{"compound": "CsRb4GeO3(NH)(NH2)", "space_group": "P-1", "method": "G₀W₀@r2SCAN, before the exciton", "computed G₀W₀ quasiparticle gap (excitonic effects neglected) [eV]": 3.91}
{"compound": "RbBaNbO4", "space_group": "P4/nmm", "method": "G₀W₀@r2SCAN, before the exciton", "computed G₀W₀ quasiparticle gap (excitonic effects neglected) [eV]": 3.24}
{"compound": "orthorhombic V2O5", "space_group": "Pnma, orthorhombic", "method": "G₀W₀@r2SCAN, before the exciton", "computed G₀W₀ quasiparticle gap (excitonic effects neglected) [eV]": 3.70}
{"compound": "tetragonal GaInZnS4", "space_group": "I-4, tetragonal", "method": "G₀W₀@r2SCAN, before the exciton", "computed G₀W₀ quasiparticle gap (excitonic effects neglected) [eV]": 3.40}
{"compound": "orthorhombic BeB2O4", "space_group": "Pna21, orthorhombic", "method": "G₀W₀@r2SCAN, before the exciton", "computed G₀W₀ quasiparticle gap (excitonic effects neglected) [eV]": 11.90}
{"compound": "LiSi3BO8", "space_group": "P-1", "method": "G₀W₀@r2SCAN, before the exciton", "computed G₀W₀ quasiparticle gap (excitonic effects neglected) [eV]": 9.43}
{"compound": "triclinic Ba3Si2B6O16", "space_group": "P-1, triclinic", "method": "G₀W₀@r2SCAN, before the exciton", "computed G₀W₀ quasiparticle gap (excitonic effects neglected) [eV]": 8.68}
{"compound": "Ba10(PO4)6S", "space_group": "P-3", "method": "G₀W₀@r2SCAN, before the exciton", "computed G₀W₀ quasiparticle gap (excitonic effects neglected) [eV]": 5.23}